[PBEsol] N_i at the asymmetric 70° GB (10 -6 -4 1)/(8 -6 -2 -9), hcp Ru, position 16 in the MLIP stability order of 130 sites (most stable = 1), coverage of 0.99 solute atoms per nm² (remark: not checked against measurements): E_seg relative to the most stable site in bulk Ru (negative if bound) = -1.59 eV